Computed values

Ag2AlGaTe4 (I-4) / PBEsol / average electron effective mass 0.07 m_0
tristrontium aluminate (Sr3Al2O6) (I4/mmm) / LAK / average electron effective mass 0.64 m_0
CaSnTeO6 (P312), +1% uniaxial strain along [1-100] / SG4 / average electron effective mass 0.42 m_0
orthorhombic antimony sulfide / rev-vdW-DF2 / average electron effective mass 0.44 m_0
C2H6Cd (P21/c), +6.75% shear strain between [010] and [100] / r2SCAN+D3(BJ) (remark: doubtful) / average electron effective mass 1.04 m_0
Zn2Sn2GeO8 (C2/m) / r2SCAN / average electron effective mass 0.28 m_0
Sc2Al3BN6 (R3), +1% biaxial strain in the (0001) plane / SOGGA / average electron effective mass 1.43 m_0
ordered Si0.5Sn0.5 (I-4) / r2SCAN (remark: doubtful) / average electron effective mass 0.26 m_0
strontium aluminum niobate (Sr2AlNbO6) (Fm-3m), biaxially strained by +1.5% in the (111) plane / r2SCAN+rVV10 (remark: doubtful: the result may have an error that comes from the set-up or the analysis) / average electron effective mass 0.96 m_0
MgGa2O4 (Cmce) / HSE06 / average electron effective mass 0.32 m_0
C22H24S2 (P-1), at 1.5 GPa / r2SCAN+D3(BJ) (remark: doubtful) / average electron effective mass 4.53 m_0
SrBiSbB2O7 (R3) / HSE06 / average electron effective mass 0.58 m_0
PbBiSbB2O7 (R3) / TASK / average electron effective mass 0.64 m_0
InGa5BN7 (R3m) / PBEsol / average electron effective mass 0.16 m_0
C9H7P3 (P-1) / r2SCAN+D3(BJ) / average electron effective mass 1.63 m_0
Hf4ZrS9Se (P3m1) / vdW-DF / average electron effective mass 0.76 m_0
KBiHfTiO6 (F-43m) / r2SCAN (remark: doubtful) / average electron effective mass 0.30 m_0
Mg4HgPbSe4Te2 (Cm) / r2SCAN / average electron effective mass 0.26 m_0
Pb4SrTe5 (R-3m), -0.8% biaxial strain in the (0001) plane / r2SCAN / average electron effective mass 0.20 m_0
Y6ScGaN8 (P2/m) / r2SCAN+rVV10 (remark: doubtful) / average electron effective mass 0.25 m_0
Ca2AsI (P3m1), applied [0001]–[1-100] shear of +1.12% / PBEsol (remark: doubtful) / average electron effective mass 0.72 m_0
Mg3SeTe2 (P-3m1) / PBEsol / average electron effective mass 0.23 m_0
LuSiO (R-3m), applied [11-20]–[1-100] shear of +1.12% / r2SCAN (remark: doubtful) / average electron effective mass 0.27 m_0
RhSeBr (P3m1) / LDA / average electron effective mass 0.52 m_0